Computed values

ScSbSe3 (P21/m), Ni on Sc's site by r2SCAN+rVV10 with HSE06 band edges (remark: further charges may be stable) -> no. of unpaired e⁻ (charge -1) 2, no. of unpaired e⁻ (charge -3) 0.00
MnAl2Te4 (I-42m), (101) surface, ending in Te over Al by r2SCAN+rVV10 -> filled surface-state level above Ev 0.17 eV, average surface stress (fxx + fyy)/2 (positive in tension) 0.1 N/m
(010)-oriented BaHf₂O₅ surface (C2/m), BaHf₂O₅-terminated, with BaHf₂O₅ beneath, from the bulk band edges by r2SCAN meta-GGA -> ionization potential 5.2 eV
tetragonal ferrous selenide, neutral vacancy on the Fe sublattice (V(Fe)), Fe-rich growth conditions by r2SCAN+rVV10 -> defect formation energy without geometry optimisation 0.61 eV
(001)-oriented CaSbSe₂F surface (P4/nmm), Se-terminated, with Sb beneath by r2SCAN+rVV10 -> workfunction 4.6 eV
CuBO2 (I-42d), O vacancy, in the growth that favours it most by r2SCAN with HSE06 band edges (remark: further charges may be stable) -> formation energy in the 0 charge state with the Fermi level at the valence band maximum 2.70 eV
defect chalcopyrite zinc gallium sulfide, N dopant on a S site (N(S)) by r2SCAN with HSE06 band edges -> ZPL of the conduction-band-to-defect transition (initial charge state 0) 2.16 eV, dFC (electron capture, initial charge state 0) 0.55 eV, ⟨ħω⟩ (e⁻ capture, initial q = 0) 35 meV, S (Huang–Rhys, lower bound) for e⁻ capture at q = 0 15.7, classical barrier for nonradiative electron capture in the 0 charge state 1.18 eV, emission peak energy for radiative electron capture in charge state 0 1.61 eV
(100)-oriented monoclinic dysprosium(III) oxide surface, DyO-terminated, with O beneath, from the bulk band edges by r2SCAN meta-GGA (remark: 4f levels left out) -> electron affinity 0.1 eV